Calculated properties

According to HSE06, a neutral S vacancy in NpS (Pm-3m) (32-atom cell) has a cell spin magnetic moment of 74.54 μ_B and a maximum site-projected spin moment of 3.939 μ_B. At the rVV10 level, Li substituting for Ge in SrGeBr4 (C2) (1 in 6) shows a cell spin magnetic moment of 0.982 μ_B and a maximum site-projected spin moment of 0.164 μ_B. According to LDA, a neutral I vacancy (site 1 of 2) in PtBr2I2 (P-1) (30-atom cell) (remark: doubtful) has a cell spin magnetic moment of 0.497 μ_B and a maximum site-projected spin moment of 0.119 μ_B. According to PBEsol+SOC, an Y dopant on a Ti site (13-fold site) in Ti2Fe3As2 (R3m, #160) (25% Y) (remark: doubtful: the moment doesn't fit the electron count, so bands are partly filled on this k-mesh) has a cell spin magnetic moment of 3.858 μ_B, a maximum site-projected spin moment of 2.049 μ_B and a largest single-atom μ_orb (magnitude) of 0.061 μ_B. According to rVV10, a Re dopant on a Sn site in 1T-SnS2 (1 in 9) (remark: doubtful: the moment doesn't fit the electron count, so bands are partly filled on this k-mesh) has a cell spin magnetic moment of 2.407 μ_B and a maximum site-projected spin moment of 1.245 μ_B. At the r2SCAN level, a Cr dopant on a Sn site in ilmenite-type CdSnO3 (1 in 8) shows a cell spin magnetic moment of 2 μ_B and a maximum site-projected spin moment of 1.907 μ_B. According to PBEsol, In substituting for Ru in Ba2LaRuO6 (R-3) (1 in 4) (remark: not the ground state) has a cell spin magnetic moment of 7 μ_B and a maximum site-projected spin moment of 1.296 μ_B. At the PBEsol+SOC level, a Fe dopant on a Ga site (site 1 of 3) in InGa2As3 (Pmm2, #25) (1 in 8) (remark: doubtful: the moment doesn't fit the electron count, so bands are partly filled on this k-mesh) shows a cell spin magnetic moment of 4.157 μ_B, a maximum site-projected spin moment of 3.172 μ_B and a largest single-atom μ_orb (magnitude) of 0.113 μ_B. At the optPBE-vdW level, a Fe dopant on a Ge site in LiNbO3-type ZnGeO3 (R3c, #161) (1 in 8) shows a cell spin magnetic moment of 1.999 μ_B and a maximum site-projected spin moment of 1.652 μ_B. According to LDA (VWN), a vanadium dopant on a S site in GaS (R-3m, #166) (25% V) (remark: doubtful: the moment doesn't fit the electron count, so bands are partly filled on this k-mesh) has a cell spin magnetic moment of 1.113 μ_B and a maximum site-projected spin moment of 0.941 μ_B. At the r2SCAN+rVV10 level, a Cu dopant on a Ga site in α-Ga2O3 (R-3c, #167) (1 in 16) shows a cell spin magnetic moment of 2 μ_B and a maximum site-projected spin moment of 1.031 μ_B. According to r2SCAN+D3(BJ), neutral interstitial Li in HfVO4 (P2/c, #13) (24-atom cell) has a cell spin magnetic moment of 5 μ_B and a maximum site-projected spin moment of 1.309 μ_B. At the PBEsol level, a neutral Ga vacancy (site 5 of 5) in InGa5AlSb7 (Cm) (42-atom cell) (remark: doubtful: the moment doesn't fit the electron count, so bands are partly filled on this k-mesh) shows a cell spin magnetic moment of 0.569 μ_B and a maximum site-projected spin moment of 0.057 μ_B. According to HSE06, a Mn dopant on a Cd site in CdSe (Fm-3m, #225) (1 in 16) has a cell spin magnetic moment of 4.947 μ_B and a maximum site-projected spin moment of 4.462 μ_B. According to PBEsol, a Ru dopant on a Mg site in chalcopyrite MgSiAs2 (I-42d, #122) (1 in 10) has a cell spin magnetic moment of 2 μ_B and a maximum site-projected spin moment of 0.873 μ_B. At the r2SCAN level, a neutral Ag self-interstitial in KAgHfF6 (P312, #149) (27-atom cell) shows a cell spin magnetic moment of 1 μ_B and a maximum site-projected spin moment of 0.216 μ_B. According to MS-B86bl, a neutral vacancy on the Fe sublattice in Mn2FeTaO6 (R3, #146) (40-atom cell) has a cell spin magnetic moment of 16 μ_B and a maximum site-projected spin moment of 4.469 μ_B. At the HSE06+D3(BJ) level, a Bi dopant on a Se site (next to 3 Zr) in HfZrS2Se2 (P2/m, #10) (1 in 8) (remark: doubtful) shows a cell spin magnetic moment of 0.500 μ_B and a maximum site-projected spin moment of 0.136 μ_B. At the MS-PBEl level, Sb substituting for S (site 3 of 5) in Sn4PtS10 (P-3m1) (1 in 30) (remark: doubtful: the moment doesn't fit the electron count, so bands are partly filled on this k-mesh) shows a cell spin magnetic moment of 0.750 μ_B and a maximum site-projected spin moment of 0.130 μ_B. According to r2SCAN, Gd substituting for La in LaY5N6 (C2/m) (1 in 4) has a cell spin magnetic moment of 7 μ_B and a maximum site-projected spin moment of 6.957 μ_B. According to OFR2, neutral interstitial H in K3CoN6O12 (Fm-3, #202) (44-atom cell) has a cell spin magnetic moment of 1 μ_B and a maximum site-projected spin moment of 0.306 μ_B. According to PBEsol, neutral Zn on the Sn site (site 2 of 2) in Cd3ZnSn2O8 (Pm, #6) (28-atom cell) has a cell spin magnetic moment of 2 μ_B and a maximum site-projected spin moment of 0.295 μ_B. According to r2SCAN, an As dopant on an O site (4-fold site) in lakargiite (CaZrO3) (1 in 24) has a cell spin magnetic moment of 1 μ_B and a maximum site-projected spin moment of 0.354 μ_B. At the TASK level, a Re dopant on a Si site in SiO2 (P6322, #182) (8.33% Re) shows a cell spin magnetic moment of 1 μ_B. According to LDA, a Br dopant on an O site (next to 1 Ge and 2 Si) in ordered Ge0.5Si0.5O2 (Cmmm, #65) (1 in 16) (remark: doubtful: the moment doesn't fit the electron count, so bands are partly filled on this k-mesh) has a cell spin magnetic moment of 0.553 μ_B and a maximum site-projected spin moment of 0.146 μ_B. According to r2SCAN+D4, a neutral P self-interstitial in ordered Ga0.75Al0.25P (P-1, #2) (32-atom cell) (remark: doubtful: the moment doesn't fit the electron count, so bands are partly filled on this k-mesh) has a cell spin magnetic moment of 0.874 μ_B and a maximum site-projected spin moment of 0.230 μ_B. According to r2SCAN, a Cl dopant on an O site (2-fold site) in MgVO3 (Cmcm, #63) (1 in 18) has a cell spin magnetic moment of 7 μ_B and a maximum site-projected spin moment of 1.569 μ_B. According to mTASK, a Nb dopant on a Ca site in CaF2 (Fm-3m, #225) (5% Nb) (remark: doubtful: a missing or small moment may come from starting with too little spin, or none) has a cell spin magnetic moment of 1 μ_B and a maximum site-projected spin moment of 0.810 μ_B. According to r2SCAN+rVV10, a Te dopant on an As site in Cs2GeAs2 (Ibam, #72) (1 in 12) has a cell spin magnetic moment of 1 μ_B and a maximum site-projected spin moment of 0.123 μ_B. At the r2SCAN level, a Si dopant on a Mo site in wolframite-type ZnMoO4 (1 in 4) shows a cell spin magnetic moment of 2 μ_B and a maximum site-projected spin moment of 0.668 μ_B. According to mBEEF, Sn substituting for Se in wurtzite MgSe (P63mc) (1 in 24) has a cell spin magnetic moment of 1.998 μ_B and a maximum site-projected spin moment of 0.652 μ_B. According to sX-LDA, a Re dopant on a Mn site in Cu4MnTe4 (I-42m, #121) (1 in 4) has a cell spin magnetic moment of 12.79 μ_B and a maximum site-projected spin moment of 4.603 μ_B.